| Formula | System | Functional | Remark | IR intensity per cell with the field normal to the surface [km/mol] |
|---|---|---|---|---|
| Si(001)-(2×1):H surface (termination intact outside the sites involved) | band of the symmetric Ge-H stretch of GeH3 bonded to Ge (2 modes per cell) at the reacting site after the step Ge2H6(g) → GeH3* + GeH3* (at neighbouring atoms of two dimers in one row (bare Ge and bare Ge)), slab model with a cell area of 2.4 nm² | GGA-PBEsol | not checked against measurements; the product may have lower forms | 50 |
| amorphous SiO2 slab terminated with 2.1 O-Si(CH3)3 and 2.1 OH per nm² of surface | band of the rock of CH3 bonded to Si (mixed with the antisymmetric Si-C stretch of CH3 bonded to Si; motion of the slab's own bonds; the 3rd highest in wavenumber of 3 such; 10 modes per cell), slab model with a cell area of 1.5 nm² | r2SCAN+rVV10 | not checked against measurements; one small patch, and a learned potential made the glass; less sure, as it couples to atoms that were held | 4.6 |